{"compound": "C22H20F4I2N4O2", "space_group": "P-1", "method": "r2SCAN+rVV10", "closest C–I contact distance [Å]": 2.11}
{"compound": "tetragonal rhodium platinum antimonide (Rh4Pt4Sb)", "space_group": "I4/mmm, #139", "method": "r2SCAN", "mean atomic volume [Å³ per atom]": 15.0}
{"compound": "monoclinic rubidium copper magnesium chloride (RbCuMgCl6)", "space_group": "C2, #5", "method": "r2SCAN+rVV10 shifted to the HSE06 gap", "real part of the refractive index for E ∥ b at 589 nm": 1.21, "refractive index (589 nm, 45° from c)": 1.31, "refractive index n at 38° from [100] (λ = 589 nm)": 1.50}
{"compound": "orthorhombic Ta-Rh-Zn compound TaRh6Zn5", "space_group": "Cmmm, #65", "method": "r2SCAN", "real permittivity ε′ at 633 nm": 3.5, "imaginary part of the dielectric constant at a wavelength of 633 nm": 21}
{"compound": "Cs2CmBr6", "space_group": "P-3m1", "method": "r2SCAN+rVV10", "total magnetization [μB per formula unit]": 6, "saturation magnetisation μ_0M_s [T]": 0.22, "electron spin polarisation at ε_F [%]": 100}
{"compound": "orthorhombic manganese gallium carbide (Mn4GaC2)", "space_group": "Cmcm, #63", "method": "r2SCAN", "average Mn Bader charge [e]": 0.82, "average Ga Bader charge [e]": -0.46, "average C Bader charge [e]": -1.41}
{"compound": "trigonal ClGeSi", "space_group": "P-3m1, #164", "method": "r2SCAN+rVV10", "formation energy per atom [eV atom⁻¹]": -0.56}
{"compound": "Y2InC", "space_group": "R-3m", "method": "r2SCAN", "closest Y–C contact distance [Å]": 2.49, "closest Y–In contact distance [Å]": 3.41}
{"compound": "tetragonal Ba-Zn-In-Sn compound Ba2Zn3In4Sn", "space_group": "P-4m2, #115", "method": "r2SCAN", "ħω_p [eV]": 4.14, "square root of the mean-square Fermi velocity [×10⁵ m/s]": 6.77, "electrical resistivity times electron MFP [×10⁻¹⁶ Ω m²]": 20.8, "lowest plasma frequency ω_p [eV]": 2.70, "plasma frequency along the direction where it is highest [eV]": 4.69, "best-axis ρλ [×10⁻¹⁶ Ω m²]": 16.6}
{"compound": "tetragonal Ti-Nb-Ru compound Ti5NbRu4", "space_group": "P4/mmm, #123", "method": "r2SCAN", "reflectance (λ = 450 nm) [%]": 59, "reflectance (λ = 550 nm) [%]": 58, "reflectance (λ = 633 nm) [%]": 58, "reflectance (λ = 650 nm) [%]": 57}
{"compound": "monoclinic C10H4N2S4", "space_group": "P21/c, #14", "method": "r2SCAN+rVV10", "average C Bader charge [e]": 0.02, "average H Bader charge [e]": 0.12, "average N Bader charge [e]": -1.25, "average S Bader charge [e]": 0.44}
{"compound": "trigonal C2P2TiV3", "space_group": "P3m1, #156", "method": "r2SCAN", "mean atomic volume [Å³ per atom]": 11.4}